{"compound": "SrNb4VO12", "space_group": "P1", "method": "r2SCAN+U", "net magnetization [μB/atom]": 0.00}
{"compound": "iron tetraboride", "space_group": "Pnnm", "method": "r²SCAN", "remark": "the magnetic order is undecided", "net magnetization [μB/atom]": 0.04}
{"compound": "N2Ra3Sb2Sr3", "space_group": "P6_3/mmc", "method": "r2SCAN+rVV10", "net magnetization [μB/atom]": 0.00}
{"compound": "orthorhombic-I zirconium oxide", "method": "r2SCAN+rVV10", "net magnetization [μB/atom]": 0.00}
{"compound": "Ba3Mo2O7", "space_group": "I4/mmm", "method": "GGA-PBEsol", "net magnetization [μB/atom]": 0.00}
{"compound": "S5Zr", "space_group": "Cmcm", "method": "rev-vdW-DF2", "net magnetization [μB/atom]": 0.00}
{"compound": "CuSc2Si2", "space_group": "P4/mbm", "method": "r²SCAN", "net magnetization [μB/atom]": 0.00}
{"compound": "PbCl2-type barium bromochloride", "method": "r2SCAN+rVV10", "net magnetization [μB/atom]": 0.00}